Computed values

## Ni$_{3}$FeN (space group Pm$\bar{3}$m, #221)
r2SCAN results
formation energy: 0.07 eV per atom

## PbAuLa (space group F$\bar{4}$3m, #216)
r2SCAN results
magnetic moment: 0.00 μB per atom